When Cs2Se2O7 (P1, no. 1) (gap: HSE06, wavelength: 589, thickness: 500) is calculated with an independent-particle absorption spectrum (r2SCAN, shifted to HSE06's gap), the calculated absorption onset offset E_onset − Eg is 0.68 eV, the 589 nm refractive index is 1.63 and the optical birefringence at 589 nm is 0.016.